Simulation summary

r2SCAN meta-GGA gives KAgMnO2 (Ama2, orthorhombic) a calculated gap between occupied and unoccupied bands at the sampled k-points (may overestimate the band gap, reported as 0 below 0.1 eV) of 0.30 eV.
GGA-PBE gives V5Co4As4 (I4/m, tetragonal) a calculated gap between occupied and unoccupied bands at the sampled k-points (may overestimate the band gap, reported as 0 below 0.1 eV) of 0.00 eV.
PBE+U predicts that Ag2CrO2F (C2/m, monoclinic) has a calculated gap between occupied and unoccupied bands at the sampled k-points (may overestimate the band gap, reported as 0 below 0.1 eV) of 0.61 eV.
GGA-PBE gives Ho10MnIn3 (P6_3/mmc, hexagonal) (remark: 4f levels left out) a calculated gap between occupied and unoccupied bands at the sampled k-points (may overestimate the band gap, reported as 0 below 0.1 eV) of 0.00 eV.
PBE+U predicts that Gd3Ir6GeSi2 (P6_3/mmc, hexagonal) has a calculated gap between occupied and unoccupied bands at the sampled k-points (may overestimate the band gap, reported as 0 below 0.1 eV) of 0.00 eV.
GGA-PBE gives Ti2Co3Pt3 (P6_3/mmc, hexagonal) a calculated gap between occupied and unoccupied bands at the sampled k-points (may overestimate the band gap, reported as 0 below 0.1 eV) of 0.00 eV.
r2SCAN meta-GGA predicts that Pb3CrO4F (I4/mcm, tetragonal) has a calculated gap between occupied and unoccupied bands at the sampled k-points (may overestimate the band gap, reported as 0 below 0.1 eV) of 0.84 eV.
PBE+U gives Eu6FeNiTl (Immm) a calculated gap between occupied and unoccupied bands at the sampled k-points (may overestimate the band gap, reported as 0 below 0.1 eV) of 0.00 eV.